Simulation summary

crystal & symmetry & case & experiment & method & remark & result \\
\hline
CoRh2Nb & P4/mmm, #123 & - & - & PBEsol & - & cell volume per atom 13.4 Å3/atom \\
Ta2V2CrRh & Cm & - & - & PBEsol & - & density of states within about 0.4 eV of the Fermi energy 0.769 states/eV per atom; total energy with respect to the Amm2-ordered phase 12.27 meV atom⁻¹ \\
PbCo2La2Ge3Si2 & Iba2, #45 & - & - & HSE06 & doubtful: it includes the strain energy of another functional's geometry & total energy with respect to the C2-ordered phase -2.906 meV atom⁻¹ \\
RhTa & P21/m, #11 & - & - & LDA & - & density of states within about 0.2 eV of the Fermi energy 0.664 states/eV per atom; avg. Fermi velocity vF 4.708 10⁵ m/s \\
Ga5Al3P8 & R3m & - & - & PBEsol & - & hole eff. mass (directional harmonic avg.) 0.297 m_e \\
VNiO4 & P2/c, #13 & uniaxially strained by -2.25% along [010] & - & PBEsol & - & cell volume per atom 9.0 Å3/atom \\
Nb2Sc2O7 & Fd-3m, #227 & - & - & r2SCAN & - & calculated energy band gap 0.00 eV \\
VSi2 & Pnma, #62 & - & VSi2 (P6222): band gap 0 eV (a metal, no gap) & HSE06 & - & calculated energy band gap 0.00 eV \\